BiOCl (001) (matlockite type) covered by Ag (111) / r²SCAN+rVV10 / metal–substrate distance: 2.83 Å
Al2O3 (11−20) (corundum structure) covered by In (101) / r²SCAN+rVV10 / metal–substrate distance: 2.36 Å